We ran DFT (r2SCAN) on cubic Ce3Ga(1 1 0) surface [Pm-3m, no. 221] (terminated by half a layer of Ce over CeGa) and found that its tensile surface stress averaged over directions is 1.8 N/m.

We ran DFT (r2SCAN) on a chemically disordered alloy of V0.75Ti0.25Au4 [I4/m, no. 87] and found that its mean sizes of spin moments in atomic spheres (Ti) is 0.18 μB and its mean sizes of spin moments in atomic spheres (V) is 2.32 μB.

We ran hybrid DFT (HSE06) on double perovskite Ca2CoTeO6(0 0 1) surface (terminated by half a layer of Ca2O2 over 2 O, from the bulk band edges) and found that its electron affinity is 1.20 eV.

We ran r2SCAN with HSE06 band edges on Si incorporated on the Al sublattice in kyanite-type Al2GeO5 [P-1, no. 2] (site 2i at 0.04 0.32 0.3, in the growth that favours it most) and found that its formation energy with Fermi level at valence band top (charge +1) is -2.37 eV and its formation energy with Fermi level at valence band top (charge -1) is 8.46 eV.